Simulation summary

r2SCAN molecular dynamics gives the recoil ejection of SiF3 from the surface of Si(100)-(2×1), with one H on each dimer atom, then modified (added HF: 5.1 per nm²) (kick along the outward normal to the group SiF3 as a whole, which has 1 Si-Si bond to the surface and whose Si lies 1.48 Å below the highest atom, 1.18 nm² cell at 0 K) (remark: not checked against measurements) an estimated residual outward kinetic energy of SiF3 after escape, for a recoil energy of 5.412 eV of 0.03 eV, an estimated residual outward kinetic energy of SiF3 after escape, for a recoil energy of 5.71 eV of 0.27 eV and an estimated residual outward kinetic energy of SiF3 after escape, for a recoil energy of 6.037 eV of 0.78 eV.